According to r²SCAN+U, Ba2CoTeO6 [Fm-3m] has a max. phonon frequency of 709 cm⁻¹, an arithmetic mean of the phonon frequencies of 302 cm⁻¹, a θD (from mean phonon frequency) of 579 K, a maximum phonon gap of 51 cm⁻¹, a zero-point energy correction of 56.1 meV/atom and a cV(298 K) of 0.365 J/(g K). According to r²SCAN+rVV10, the barium gadolinium silver sulfide BaGdAgS₃ [Cmcm] has a max. phonon frequency of 296 cm⁻¹, an arithmetic mean of the phonon frequencies of 158 cm⁻¹, a θD (from mean phonon frequency) of 302 K, a maximum phonon gap of 14 cm⁻¹, a zero-point energy correction of 29.3 meV/atom and a cV(298 K) of 0.283 J/(g K). At the r²SCAN+U level, Fe5O8 [C2/m] shows a max. phonon frequency of 758 cm⁻¹, an arithmetic mean of the phonon frequencies of 364 cm⁻¹, a θD (from mean phonon frequency) of 699 K, a maximum phonon gap of 18 cm⁻¹, a zero-point energy correction of 67.7 meV/atom and a cV(298 K) of 0.607 J/(g K). At the r2SCAN level, the silver fluoride Ag₂F₅ [P1̄] shows a max. phonon frequency of 602 cm⁻¹, a maximum longitudinal phonon frequency at the Gamma point of 602 cm⁻¹, an arithmetic mean of the phonon frequencies of 244 cm⁻¹, a θD (from mean phonon frequency) of 467 K, a maximum phonon gap of 34 cm⁻¹ and a zero-point energy correction of 45.3 meV/atom. According to r²SCAN+rVV10, the barium magnesium uranium sulfide Ba₃MgUS₆ [R3̄c] has a max. phonon frequency of 331 cm⁻¹, a maximum longitudinal phonon frequency at the Gamma point of 328 cm⁻¹, an arithmetic mean of the phonon frequencies of 170 cm⁻¹, a θD (from mean phonon frequency) of 326 K, a maximum phonon gap of 0 cm⁻¹ and a zero-point energy correction of 31.6 meV/atom. According to r²SCAN+rVV10, the rubidium magnesium antimonide RbMg₄Sb₃ [P4/mmm] has a max. phonon frequency of 328 cm⁻¹, an arithmetic mean of the phonon frequencies of 149 cm⁻¹, a θD (from mean phonon frequency) of 286 K, a maximum phonon gap of 14 cm⁻¹, a zero-point energy correction of 27.8 meV/atom and a cV(298 K) of 0.345 J/(g K). At the r2SCAN level, SrGeS₂ [Pmc2₁] shows a max. phonon frequency of 380 cm⁻¹, a maximum longitudinal phonon frequency at the Gamma point of 380 cm⁻¹, an arithmetic mean of the phonon frequencies of 169 cm⁻¹, a θD (from mean phonon frequency) of 325 K, a maximum phonon gap of 57 cm⁻¹ and a zero-point energy correction of 31.5 meV/atom. According to r2SCAN, Y₁₀RhAl₃ intermetallic [P6₃/mmc] has a max. phonon frequency of 245 cm⁻¹, an arithmetic mean of the phonon frequencies of 131 cm⁻¹, a θD (from mean phonon frequency) of 251 K, a maximum phonon gap of 13 cm⁻¹, a zero-point energy correction of 24.3 meV/atom and a cV(298 K) of 0.313 J/(g K). At the r2SCAN level, the barium bismuth gallium oxide BaBi₂Ga₂O₇ [C2] shows a max. phonon frequency of 774 cm⁻¹, a maximum longitudinal phonon frequency at the Gamma point of 774 cm⁻¹, an arithmetic mean of the phonon frequencies of 306 cm⁻¹, a θD (from mean phonon frequency) of 586 K, a maximum phonon gap of 62 cm⁻¹ and a zero-point energy correction of 56.8 meV/atom. According to r2SCAN, the yttrium cobalt boride YCo₂B₂ [I4/mmm] has a max. phonon frequency of 639 cm⁻¹, an arithmetic mean of the phonon frequencies of 351 cm⁻¹, a θD (from mean phonon frequency) of 673 K, a maximum phonon gap of 90 cm⁻¹, a zero-point energy correction of 65.3 meV/atom and a cV(298 K) of 0.422 J/(g K). At the r2SCAN level, ScV₂Ga₄ intermetallic [I4/mmm] shows a max. phonon frequency of 299 cm⁻¹, an arithmetic mean of the phonon frequencies of 187 cm⁻¹, a θD (from mean phonon frequency) of 360 K, a maximum phonon gap of 0 cm⁻¹, a zero-point energy correction of 34.9 meV/atom and a cV(298 K) of 0.381 J/(g K). At the r2SCAN level, NaC₂O₂ [P2₁/c] shows a max. phonon frequency of 1827 cm⁻¹, an arithmetic mean of the phonon frequencies of 587 cm⁻¹, a θD (from mean phonon frequency) of 1127 K, a maximum phonon gap of 398 cm⁻¹, a zero-point energy correction of 109.2 meV/atom and a cV(298 K) of 0.972 J/(g K). According to r²SCAN+rVV10, the cesium manganese telluride Cs₂Mn₃Te₄ [Ibam] has a max. phonon frequency of 220 cm⁻¹, a maximum longitudinal phonon frequency at the Gamma point of 220 cm⁻¹, an arithmetic mean of the phonon frequencies of 106 cm⁻¹, a θD (from mean phonon frequency) of 203 K, a maximum phonon gap of 32 cm⁻¹ and a zero-point energy correction of 19.7 meV/atom. At the r2SCAN level, the copper hafnium sulfide Cu₄HfS₄ [I4̄2m] shows a max. phonon frequency of 423 cm⁻¹, an arithmetic mean of the phonon frequencies of 181 cm⁻¹, a θD (from mean phonon frequency) of 347 K, a maximum phonon gap of 157 cm⁻¹, a zero-point energy correction of 33.7 meV/atom and a cV(298 K) of 0.369 J/(g K). According to r2SCAN, K₃VO₈ [I4̄2m] has a max. phonon frequency of 965 cm⁻¹, an arithmetic mean of the phonon frequencies of 334 cm⁻¹, a θD (from mean phonon frequency) of 641 K, a maximum phonon gap of 282 cm⁻¹, a zero-point energy correction of 62.2 meV/atom and a cV(298 K) of 0.792 J/(g K). According to r2SCAN, Ba₂Si₃O₈ [P2₁] has a max. phonon frequency of 1163 cm⁻¹, an arithmetic mean of the phonon frequencies of 452 cm⁻¹, a θD (from mean phonon frequency) of 867 K, a maximum phonon gap of 139 cm⁻¹, a zero-point energy correction of 84.0 meV/atom and a cV(298 K) of 0.453 J/(g K). According to r2SCAN, the magnesium tantalum oxide Mg₃Ta₂O₈ [Cmce] has a max. phonon frequency of 892 cm⁻¹, a maximum longitudinal phonon frequency at the Gamma point of 892 cm⁻¹, an arithmetic mean of the phonon frequencies of 390 cm⁻¹, a θD (from mean phonon frequency) of 748 K, a maximum phonon gap of 135 cm⁻¹ and a zero-point energy correction of 72.5 meV/atom. At the r2SCAN level, YScO₄ [Cm] shows a max. phonon frequency of 923 cm⁻¹, a maximum longitudinal phonon frequency at the Gamma point of 923 cm⁻¹, an arithmetic mean of the phonon frequencies of 368 cm⁻¹, a θD (from mean phonon frequency) of 707 K, a maximum phonon gap of 266 cm⁻¹ and a zero-point energy correction of 68.5 meV/atom. At the r2SCAN level, YPdIn [P-62m] shows a max. phonon frequency of 188 cm⁻¹, an arithmetic mean of the phonon frequencies of 114 cm⁻¹, a θD (from mean phonon frequency) of 219 K, a maximum phonon gap of 0 cm⁻¹, a zero-point energy correction of 21.2 meV/atom and a cV(298 K) of 0.235 J/(g K). At the r²SCAN+rVV10 level, Hg4TeSeS2 [I-42m] (remark: has imaginary modes; may be too low, without LO-TO splitting) shows a max. phonon frequency of 261 cm⁻¹. According to r2SCAN, NiGa5 [I4/mcm] has a max. phonon frequency of 279 cm⁻¹, an arithmetic mean of the phonon frequencies of 138 cm⁻¹, a θD (from mean phonon frequency) of 266 K, a maximum phonon gap of 12 cm⁻¹, a zero-point energy correction of 25.8 meV/atom and a cV(298 K) of 0.352 J/(g K). At the r2SCAN level, Ba3Ga2Ge4O14 [P321] shows a max. phonon frequency of 840 cm⁻¹, an arithmetic mean of the phonon frequencies of 363 cm⁻¹, a θD (from mean phonon frequency) of 696 K, a maximum phonon gap of 126 cm⁻¹, a zero-point energy correction of 67.5 meV/atom and a cV(298 K) of 0.407 J/(g K). According to r2SCAN, the silver beryllium tin sulfide Ag₂BeSnS₄ [I4̄] has a max. phonon frequency of 532 cm⁻¹, a maximum longitudinal phonon frequency at the Gamma point of 532 cm⁻¹, an arithmetic mean of the phonon frequencies of 219 cm⁻¹, a θD (from mean phonon frequency) of 421 K, a maximum phonon gap of 97 cm⁻¹ and a zero-point energy correction of 40.8 meV/atom. According to r²SCAN+rVV10, the potassium silver phosphide K₂AgP [Cmcm] has a max. phonon frequency of 328 cm⁻¹, a maximum longitudinal phonon frequency at the Gamma point of 328 cm⁻¹, an arithmetic mean of the phonon frequencies of 132 cm⁻¹, a θD (from mean phonon frequency) of 253 K, a maximum phonon gap of 12 cm⁻¹ and a zero-point energy correction of 24.5 meV/atom.